[DFT (PBEsol)] SrAl4 (I4/mmm), +1.6% biaxial strain in the (100) plane, other dimensions held: wavenumber of the lowest-lying optical phonon at the Brillouin zone centre (negative if imaginary) = 62.76 cm-1
[HSE06 hybrid DFT] Sn₃TiS₇Te (R3m, no. 160): calculated bandgap energy = 0.53 eV
[DFT-LDA] MoHfTe₄ (Pm, no. 6), on the lattice of TiMoTe4: density of electronic states g(E) within roughly 0.4 eV on either side of the Fermi level = 0.500 states/eV per atom
[GW (G0W0 from PBEsol)] cristobalite-type BPO4 (I-4), -0.5% uniaxial strain along [100]: calculated lowest direct band-gap energy E_dir = 10.88 eV